Simulation summary

With r²SCAN+rVV10, we obtain for one He atom in Si4O5N2 in non-crystalline form (at one cell's lowest site, centred 2.82 Å from the nearest atom of the undisturbed glass, closest contact He to O 2.83 Å, at rest) (remark: a learned potential made the glass) a harmonic wavenumber of the guest with the glass held still (highest mode) of 190 cm-1, a harmonic wavenumber of the guest with the glass held still (2nd highest mode) of 110 cm-1 and a harmonic wavenumber of the guest with the glass held still (3rd highest mode) of 80 cm-1.
With r²SCAN+rVV10, we obtain for one Kr atom in amorphous SiBCN with 8 at.% H (Si28B24N54C8H10 model) (at one cell's bottleneck, in a ring of 3 Si, 4 B, 1 C and 6 N atoms, centred 1.44 Å from the nearest atom of the undisturbed glass, closest contact Kr to H 2.46 Å, at the transition state) (remark: the glass is a bond-switching model; bonds of the glass change) a harmonic wavenumber of the guest with the glass held still (highest mode) of 200 cm-1 and a harmonic wavenumber of the guest with the glass held still (2nd highest mode) of 130 cm-1.
Calculations on one Ar atom in ZrO2 in non-crystalline form (at one cell's bottleneck, centred 2.23 Å from the nearest atom of the undisturbed glass, closest contact Ar to O 2.59 Å, at the transition state) with r²SCAN+rVV10 (remark: a learned potential made the glass; bonds of the glass change; what the saddle joins is unconfirmed; the barrier is only a lower bound for its path) yield a harmonic wavenumber of the guest with the glass held still (highest mode) of 230 cm-1 and a harmonic wavenumber of the guest with the glass held still (2nd highest mode) of 230 cm-1.
Calculations on one NH3 molecule in amorphous Si40C44H60 (SiC:H, [H] = 42 at.%) (at one cell's bottleneck, in a ring of 9 Si and 9 C atoms, centred 1.63 Å from the nearest atom of the undisturbed glass, closest contact H to H 1.81 Å, at the transition state) with r²SCAN+rVV10 (remark: the glass is a bond-switching model) yield a harmonic wavenumber of the guest with the glass held still (7th highest mode) of 760 cm-1, a harmonic wavenumber of the guest with the glass held still (8th highest mode) of 630 cm-1, a harmonic wavenumber of the guest with the glass held still (9th highest mode) of 390 cm-1, a harmonic wavenumber of the guest with the glass held still (10th highest mode) of 370 cm-1 and a harmonic wavenumber of the guest with the glass held still (11th highest mode) of 260 cm-1.
Calculations on one He atom in Al2O3 in non-crystalline form (at one cell's bottleneck, in a ring of 5 Al and 5 O atoms, centred 1.76 Å from the nearest atom of the undisturbed glass, closest contact He to Al 1.86 Å, at the transition state) with r²SCAN+rVV10 (remark: a learned potential made the glass) yield a harmonic wavenumber of the guest with the glass held still (highest mode) of 810 cm-1 and a harmonic wavenumber of the guest with the glass held still (2nd highest mode) of 470 cm-1.
With r²SCAN+rVV10, we obtain for one CO2 molecule in organosilicate glass (SiCOH) with one methyl group to each Si (modelled as Si22C22O33H66) (at one cell's lowest site, centred 2.37 Å from the nearest atom of the undisturbed glass, closest contact O to H 2.54 Å, at rest) (remark: the glass is a bond-switching model) a harmonic wavenumber of the guest with the glass held still (7th highest mode) of 80 cm-1, a harmonic wavenumber of the guest with the glass held still (8th highest mode) of 70 cm-1 and a harmonic wavenumber of the guest with the glass held still (9th highest mode) of 50 cm-1.
With r²SCAN+rVV10, we obtain for one HCl molecule in hydrogenated a-SiCN containing 21 atom % H (Si46N32C26H28 supercell) (at one cell's lowest site, centred 2.26 Å from the nearest atom of the undisturbed glass, closest contact H to C 1.90 Å, at rest) (remark: the glass is a bond-switching model; for the intact gas, which may also react with the glass) a harmonic wavenumber of the guest with the glass held still (highest mode) of 2040 cm-1, a harmonic wavenumber of the guest with the glass held still (2nd highest mode) of 700 cm-1, a harmonic wavenumber of the guest with the glass held still (3rd highest mode) of 530 cm-1, a harmonic wavenumber of the guest with the glass held still (4th highest mode) of 180 cm-1, a harmonic wavenumber of the guest with the glass held still (5th highest mode) of 160 cm-1 and a harmonic wavenumber of the guest with the glass held still (6th highest mode) of 110 cm-1.
With r²SCAN+rVV10, we obtain for one CH4 molecule in Si32P4O74 model of phosphosilicate glass with one phosphorus atom per eight silicon atoms (at one cell's bottleneck, centred 2.08 Å from the nearest atom of the undisturbed glass, closest contact H to O 2.08 Å, at the transition state) (remark: the glass is a bond-switching model) a harmonic wavenumber of the guest with the glass held still (highest mode) of 3320 cm-1, a harmonic wavenumber of the guest with the glass held still (2nd highest mode) of 3210 cm-1, a harmonic wavenumber of the guest with the glass held still (3rd highest mode) of 3150 cm-1, a harmonic wavenumber of the guest with the glass held still (4th highest mode) of 3040 cm-1, a harmonic wavenumber of the guest with the glass held still (5th highest mode) of 1590 cm-1 and a harmonic wavenumber of the guest with the glass held still (6th highest mode) of 1570 cm-1.
With r²SCAN+rVV10, we obtain for one H2 molecule in bond-switch-generated a-SiO2 of normal density (at one cell's bottleneck, centred 2.37 Å from the nearest atom of the undisturbed glass, closest contact H to O 2.23 Å, at the transition state) (remark: the glass is a bond-switching model; what the saddle joins is unconfirmed) a harmonic wavenumber of the guest with the glass held still (highest mode) of 4430 cm-1, a harmonic wavenumber of the guest with the glass held still (2nd highest mode) of 590 cm-1, a harmonic wavenumber of the guest with the glass held still (3rd highest mode) of 470 cm-1, a harmonic wavenumber of the guest with the glass held still (4th highest mode) of 420 cm-1 and a harmonic wavenumber of the guest with the glass held still (5th highest mode) of 230 cm-1.
With r²SCAN+rVV10, we obtain for one CO2 molecule in porous OSG (SiCOH) with CH3/Si = 2/3 (Si27C18O45H54 cell) (at one cell's lowest site, centred 2.99 Å from the nearest atom of the undisturbed glass, closest contact O to H 2.53 Å, at rest) (remark: the glass is a bond-switching model) a harmonic wavenumber of the guest with the glass held still (highest mode) of 2420 cm-1, a harmonic wavenumber of the guest with the glass held still (2nd highest mode) of 1360 cm-1, a harmonic wavenumber of the guest with the glass held still (3rd highest mode) of 640 cm-1, a harmonic wavenumber of the guest with the glass held still (4th highest mode) of 640 cm-1, a harmonic wavenumber of the guest with the glass held still (5th highest mode) of 100 cm-1 and a harmonic wavenumber of the guest with the glass held still (6th highest mode) of 80 cm-1.
With r²SCAN+rVV10, we obtain for one N2 molecule in amorphous silicon oxycarbide with 9% C and no H (modelled as Si42C10O64) (at one cell's bottleneck, in a ring of 10 Si, 1 C and 9 O atoms, centred 2.35 Å from the nearest atom of the undisturbed glass, closest contact N to O 2.56 Å, at the transition state) (remark: the glass is a bond-switching model; for the intact gas, which may also react with the glass) a harmonic wavenumber of the guest with the glass held still (highest mode) of 2480 cm-1, a harmonic wavenumber of the guest with the glass held still (2nd highest mode) of 290 cm-1, a harmonic wavenumber of the guest with the glass held still (3rd highest mode) of 240 cm-1, a harmonic wavenumber of the guest with the glass held still (4th highest mode) of 140 cm-1 and a harmonic wavenumber of the guest with the glass held still (5th highest mode) of 120 cm-1.
With r²SCAN+rVV10, we obtain for one NO molecule in amorphous SiOCN with 11 at.% H (Si40O40N18C10H14 model) (at one cell's bottleneck, centred 1.88 Å from the nearest atom of the undisturbed glass, closest contact N to H 2.02 Å, at the transition state) (remark: the glass is a bond-switching model; the search can miss sites where the gas takes an electron or reacts; the gas only turns or shifts at the saddle) a harmonic wavenumber of the guest with the glass held still (highest mode) of 1940 cm-1, a harmonic wavenumber of the guest with the glass held still (2nd highest mode) of 230 cm-1, a harmonic wavenumber of the guest with the glass held still (3rd highest mode) of 210 cm-1, a harmonic wavenumber of the guest with the glass held still (4th highest mode) of 150 cm-1 and a harmonic wavenumber of the guest with the glass held still (5th highest mode) of 110 cm-1.